First-principles data

Crystal, Functional, Electron chemical potential at 300 K [eV], Acceptor ionization energy EA [eV], log10 of the solubility limit in cm⁻³, μ − μ_sat [eV]
"ZnO, doped with 10^15.9 cm⁻³ Na, grown at 900 °C with anion share 1", VASP (PBEsol), 0.256, 0.234, 20.43, -1.32